Simulation summary

Q: What does r2SCAN+rVV10 give for Nb1 S1 Se2 (P21/m)?
A: The Nb-4d N(EF) per eV per Nb atom is 0.57, the Se-4p N(EF) per eV per Se atom is 0.22 and the S-3p N(EF) per eV per S atom is 0.088.

Task: estimate the r²SCAN result for ordered SrAu2Sn0.5Ge1.5 (P-4m2).
Answer: Sr-4d N(EF) per eV per Sr atom 0.30, Au-5d N(EF) per eV per Au atom 0.11, Sn-5s N(EF) per eV per Sn atom 0.074, Sn-5p N(EF) per eV per Sn atom 0.40, Ge-4s N(EF) per eV per Ge atom 0.060 and Ge-4p N(EF) per eV per Ge atom 0.47

Q: What does r²SCAN give for Ag1 La5 Rh2 (I4/mcm)?
A: The La-5d N(EF) per eV per La atom is 1.16, the La-4f N(EF) per eV per La atom is 0.12, the Rh-4d N(EF) per eV per Rh atom is 0.25 and the Ag-4d N(EF) per eV per Ag atom is 0.045.

Task: estimate the r²SCAN result for Ba2Au4ZnGe3 (P-4m2).
Answer: Ba-5d N(EF) per eV per Ba atom 0.48, Au-5d N(EF) per eV per Au atom 0.12, Zn-3d N(EF) per eV per Zn atom 0.005, Ge-4s N(EF) per eV per Ge atom 0.048 and Ge-4p N(EF) per eV per Ge atom 0.56

Q: What does r²SCAN give for Eu1 Mg1 Pb2 (P4/mmm)?
A: The Eu-5d N(EF) per eV per Eu atom is 0.49, the Eu-4f N(EF) per eV per Eu atom is 0.43, the Pb-6s N(EF) per eV per Pb atom is 0.048 and the Pb-6p N(EF) per eV per Pb atom is 0.37.

Task: estimate the r²SCAN result for Ba2 C1 Ge2 Ru2 (C2/m).
Answer: Ba-5d N(EF) per eV per Ba atom 0.26, Ru-4d N(EF) per eV per Ru atom 0.44, Ge-4s N(EF) per eV per Ge atom 0.022, Ge-4p N(EF) per eV per Ge atom 0.25 and C-2p N(EF) per eV per C atom 0.12

Q: What does r²SCAN give for Ni2 Ru1 V1 (I-4m2)?
A: The V-3d N(EF) per eV per V atom is 0.82, the Ni-3d N(EF) per eV per Ni atom is 0.99 and the Ru-4d N(EF) per eV per Ru atom is 0.80.

Task: estimate the r2SCAN+rVV10 result for Ag3 Sn1 Te3 (R-3).
Answer: Ag-4d N(EF) per eV per Ag atom 0.063, Sn-5s N(EF) per eV per Sn atom 0.22, Sn-5p N(EF) per eV per Sn atom 0.045, Te-5s N(EF) per eV per Te atom 0.004 and Te-5p N(EF) per eV per Te atom 0.39

Q: What does r²SCAN give for Ba1 In2 Pd2 (I4/mmm)?
A: The Ba-5d N(EF) per eV per Ba atom is 0.49, the Pd-4d N(EF) per eV per Pd atom is 0.18, the In-5s N(EF) per eV per In atom is 0.048 and the In-5p N(EF) per eV per In atom is 0.62.

Q: What does r²SCAN give for Ir2 Sn1 Zr2 (P4/mbm)?
A: The Zr-4d N(EF) per eV per Zr atom is 0.23, the Ir-5d N(EF) per eV per Ir atom is 0.14, the Sn-5s N(EF) per eV per Sn atom is 0.031 and the Sn-5p N(EF) per eV per Sn atom is 0.14.

Q: What does r²SCAN give for Al1 Co1 Mn1 Rh1 (F-43m)?
A: The Mn-3d N(EF) per eV per Mn atom is 0.29, the Co-3d N(EF) per eV per Co atom is 0.37, the Rh-4d N(EF) per eV per Rh atom is 0.28 and the Al-3p N(EF) per eV per Al atom is 0.19.

Task: estimate the r²SCAN result for Sn1 Ta1 V2 (P4/mmm).
Answer: Ta-5d N(EF) per eV per Ta atom 0.25, V-3d N(EF) per eV per V atom 0.75, Sn-5s N(EF) per eV per Sn atom 0.036 and Sn-5p N(EF) per eV per Sn atom 0.11

Task: estimate the r²SCAN result for Au4 Ga3 La2 Mg1 (P-4m2).
Answer: La-5d N(EF) per eV per La atom 1.09, La-4f N(EF) per eV per La atom 0.11, Au-5d N(EF) per eV per Au atom 0.11, Ga-4s N(EF) per eV per Ga atom 0.044 and Ga-4p N(EF) per eV per Ga atom 0.59

Task: estimate the r²SCAN result for Sr3 Zn4 (Cmcm).
Answer: Sr-4d N(EF) per eV per Sr atom 0.92 and Zn-3d N(EF) per eV per Zn atom 0.007

Task: estimate the r²SCAN result for Cu2AuAl (Pmmn).
Answer: Cu-3d N(EF) per eV per Cu atom 0.090, Au-5d N(EF) per eV per Au atom 0.081 and Al-3p N(EF) per eV per Al atom 0.38

Task: estimate the r2SCAN+rVV10 result for K2 Mn1 Se6 U2 (C2/m).
Answer: Mn-3d N(EF) per eV per Mn atom 0.010, U-6d N(EF) per eV per U atom 0.066, U-5f N(EF) per eV per U atom 1.03 and Se-4p N(EF) per eV per Se atom 0.050

Task: estimate the r²SCAN result for Ag2 Al6 Pd1 (Immm).
Answer: Pd-4d N(EF) per eV per Pd atom 0.12, Ag-4d N(EF) per eV per Ag atom 0.044 and Al-3p N(EF) per eV per Al atom 0.36

Task: estimate the r²SCAN result for C2 Ge1 Hf4 In1 (P-6m2).
Answer: Hf-5d N(EF) per eV per Hf atom 0.49, In-5s N(EF) per eV per In atom 0.023, In-5p N(EF) per eV per In atom 0.16, Ge-4s N(EF) per eV per Ge atom 0.029, Ge-4p N(EF) per eV per Ge atom 0.34 and C-2p N(EF) per eV per C atom 0.057

Task: estimate the r²SCAN result for Mg5 Zr7 (Cm).
Answer: Zr-4d N(EF) per eV per Zr atom 0.91

Q: What does r2SCAN+U give for Cd1 F11 Np2 (Ibam)?
A: The Cd-4d N(EF) per eV per Cd atom is 0.012, the Np-6d N(EF) per eV per Np atom is 0.009, the Np-5f N(EF) per eV per Np atom is 2.05 and the F-2p N(EF) per eV per F atom is 0.071.

Q: What does r²SCAN give for Cu1 Ge2 Pt1 Sr1 (I-4m2)?
A: The Sr-4d N(EF) per eV per Sr atom is 0.44, the Pt-5d N(EF) per eV per Pt atom is 0.42, the Cu-3d N(EF) per eV per Cu atom is 0.17, the Ge-4s N(EF) per eV per Ge atom is 0.052 and the Ge-4p N(EF) per eV per Ge atom is 0.47.

Q: What does r²SCAN give for Mo8 V3 (C2/m)?
A: The V-3d N(EF) per eV per V atom is 0.58 and the Mo-4d N(EF) per eV per Mo atom is 0.37.

Task: estimate the r²SCAN result for CuNi3Se4 (P-4m2).
Answer: Cu-3d N(EF) per eV per Cu atom 0.32, Ni-3d N(EF) per eV per Ni atom 1.14 and Se-4p N(EF) per eV per Se atom 0.62

Task: estimate the r²SCAN result for Tm1 Zn5 (P63/mmc).
Answer: Tm-5d N(EF) per eV per Tm atom 0.71 and Zn-3d N(EF) per eV per Zn atom 0.007